First-principles data

Calculations on C substituting for Se in rock-salt ScSe (space group Fm-3m) (1 in 16) with r2SCAN yield an energy of substitution of 1.11 eV.
With r2SCAN, we obtain for Cd_Al in AlGaSc2N4 (space group P2/m, monoclinic) (1 out of 4) an energy of substitution of 5.50 eV.
Calculations on I substituting for Se (5-fold site) in KZrSe2F (space group P21/m) (1 in 16) with HSE06 (remark: doubtful: it includes the strain energy of another functional's geometry) yield an energy of substitution of 0.66 eV.
Calculations on Ge_Al (site 1 of 5) in Al5Ru8Ti3 (space group I4mm, tetragonal) (1 out of 10) with PET-OMAD-S (machine-learned potential) yield an energy of substitution of -0.01 eV.
With SevenNet-l3i5 (machine-learned potential), we obtain for Mo_Nb in Heusler AlRu2Nb (1 out of 8) an energy of substitution of 0.71 eV.
Calculations on Mg substituting for Zn in CdHgZn2Te4 (space group Pmm2) (1 in 8) with MS0 (remark: doubtful: it includes the strain energy of another functional's geometry) yield an energy of substitution of -1.05 eV.
Calculations on As_N in ZnCa3N (space group Pm-3m, cubic) (1 out of 8) with HSE06 (remark: doubtful) yield an energy of substitution of 0.44 eV.
Calculations on Co_Ir in IrB (space group Cmcm, orthorhombic) (1 out of 16) with HSE06 yield an energy of substitution of 1.30 eV.
Calculations on S_As (site 1 of 3) in Sn2AgAs3 (space group Cc, monoclinic) (1 out of 18) with PET-OMAD-S (machine-learned potential) yield an energy of substitution of -0.20 eV.
With SCAN+rVV10, we obtain for Br_S (site 1 of 3) in Sn3HfS4Se4 (space group P1, triclinic) (1 out of 12) (remark: doubtful: it includes the strain energy of another functional's geometry) an energy of substitution of -0.52 eV.
Calculations on N_O (next to 1 Co, 1 Cu and 2 Ni) in NiCoCuO4 (space group Imma, orthorhombic) (1 out of 16) with r2SCAN (remark: doubtful: the reference from which the result counts may be unsound) yield an energy of substitution of 2.70 eV.
Calculations on Ge substituting for Hg in HgO (space group P3221) (1 in 12) with r2SCAN+rVV10 (remark: doubtful) yield an energy of substitution of -1.86 eV.